First-principles data

## NaW₃C₂N₂ (space group P-3m1)
r2SCAN meta-GGA results
bulk modulus: 226 GPa

## LiSr₂Mg₂GaN₄ (space group P2₁/m)
r2SCAN meta-GGA results
shear modulus: 74 GPa
Young's modulus: 179 GPa

## vanadium pentoxide (V₂O₅) (space group C2)
r2SCAN+rVV10 results
calculated band gap: 1.44 eV
measured: V2O5 (Pmmn): band gap = 2.23 eV

## copper(II) nitrate (Cu(NO₃)₂) (space group I4₁/a)
r2SCAN+U+rVV10 results
net magnetic moment: 0.00 μB/atom

## LaInPb₆ (space group Fm-3m)
r2SCAN meta-GGA results
net magnetic moment: 0.00 μB/atom

## MnCo (space group Pm-3m)
r2SCAN meta-GGA results
density: 8.25 g/cm³
energy above competing phases: 71 meV/atom
cohesive energy: 4.10 eV/atom
states at Fermi level: 0.74 per eV per atom

## Ti₃Ge₇WTcF₃₂ (space group Cm)
r2SCAN+U+rVV10 results
volume: 14.5 Å³/atom

## K₈Na₂In₂OS₇ (space group P1)
HSE06 hybrid DFT results
calculated least direct gap: 3.43 eV
calculated band gap with spin-orbit coupling: 3.42 eV

## BaMo3O10 (space group P21/c), interstitial O
r2SCAN meta-GGA results
binding energy of one added O atom: -0.85 eV
volume that one added O atom takes up: 16.8 Å³
change of the cell's net moment with one O atom added: 0.00 μB

## rock-salt MgSe (space group Fm-3m), interstitial H
r2SCAN meta-GGA results
binding energy of one added H atom: -2.53 eV
volume that one added H atom takes up: 7.4 Å³
change of the cell's net moment with one H atom added: 1 μB

## Bi₆RuO₁₂ (space group P-1), (01-1) surface
r2SCAN meta-GGA results
surface energy: 0.31 J/m2

## Mn₅SiB₂ (space group I4/mcm), (102) surface
r2SCAN meta-GGA results
work function: 4.37 eV

## Mg13Cd4In2Te18 (space group Pmm2)
r2SCAN meta-GGA results
density: 4.32 g/cm³
energy above competing phases: 55 meV/atom
cohesive energy: 2.79 eV/atom

## V₃TcMn₂ (space group Cmmm)
r2SCAN meta-GGA results
formation energy: -0.28 eV/atom

## Ca₃SnSe₄ (space group P2/c)
r2SCAN meta-GGA results
formation energy: -1.82 eV/atom

## La11AgAl6B60 (space group P4/mmm)
DFT (PBEsol) results
net magnetic moment: 0.00 μB/atom